HSE06 hybrid DFT run on monoclinic HfO2 in P21/c, Nb on Hf's site next to S on O's site, charge -1, spin 1, on the O site with 3 Hf at a mean 2.08 Å, about C1 symmetry, nucleus: O with 3 Hf at 2.12 to 2.23 Å and 1 Nb at 2.17 Å, 2.17 Å from the atom with the most spin finished: isotropic ¹⁷O hyperfine coupling a = -0.57 MHz, axial ¹⁷O hyperfine coupling b (A∥ = a + 2b) = -2.30 MHz, net spin on the atom (in its Voronoi cell) = 0.070 electrons, net p spin on the atom (in its PAW sphere) = 0.019 electrons